DFT results

[vdW-DF2] HfNb2C3 (P-3m1) (remark: doubtful: it includes the strain energy of another functional's geometry): formation energy = -0.74 eV per atom
[DFT (PBEsol)] Cs2Sb2SSe3 (P1): highest zone-centre vibration of the computed cell = 318.1 cm⁻¹